Within RPBE//r²SCAN+rVV10, the etch step (*O)3Si(OH) + H2O(g) + H2O(g) → (*O)2Si(OH)2 + *OH + H2O(g) (H2O breaking the Si-O back bond, with a second H2O as the proton's relay) on hydroxylated α-cristobalite SiO₂(101) surface with a single-silanol density of 4.9 OH/nm² (1.63 nm² cell) (remark: not checked against measurements) is found to have a ΔEco-ads of the two molecules prior to reaction (negative means binding) of -0.73 eV, an energy of the separated products relative to the separated reactants of 1.08 eV, a best-site net reaction energy including product desorption, relative to the separated reactants of 0.31 eV and a reaction energy from the separated reactants to the adsorbed products, before desorption of 0.93 eV.